Computed values

Q: What does HSE give for neutral antisite aluminum on the arsenic sublattice (AlAs) (next to 1 Al and 3 Ga) in Al1 As1 Ga1 N1 in Cm (cell size N_atoms = 36)?
A: The density of states within about 0.4 eV of the Fermi level is 0.114 states/eV per atom.

Q: What does mBEEF give for Fe1 Pd9 Sn2 in P4/mmm?
A: The density of states within about 0.4 eV of the Fermi level is 0.554 states/eV per atom, the spin polarisation near the Fermi level is -20.15 % and the largest spin moment on one atom is 3.598 μB.

Task: estimate the AM05 result for a neutral Pd vacancy (next to 8 Pd and 4 Sc) in MgScPd6 in P4/mmm (32-atom cell).
Answer: density of states within about 0.4 eV of the Fermi level 0.794 states/eV per atom

Task: estimate the BEEF-vdW result for Ga1 Hf1 Rh2 in I4/mmm.
Answer: density of states within about 0.4 eV of the Fermi level 0.307 states/eV per atom

Task: estimate the vdW-DF-cx result for a neutral vacant molybdenum site (Va_Mo) (site 3 of 3) in Mo3 Se8 V1 in Pmm2 (cell size N_atoms = 24).
Answer: density of states within about 0.4 eV of the Fermi level 0.663 states/eV per atom

Task: estimate the r²SCAN result for HfRh6Al5 in C2/m.
Answer: density of states within about 0.4 eV of the Fermi level 0.382 states/eV per atom

Q: What does r²SCAN give for a silicon dopant on a germanium site (SiGe) in Ge2 Ir1 Mg1 Sr1 in I-4m2 (1 of 10 replaced)?
A: The density of states within about 0.4 eV of the Fermi level is 0.523 states/eV per atom.

Task: estimate the optB88-vdW result for a mercury dopant on a gold site (HgAu) (next to 4 In and 4 Sb) in Au3 Bi1 In3 Sb2 in P3m1 (1 of 12 replaced).
Answer: density of states within about 0.4 eV of the Fermi level 0.413 states/eV per atom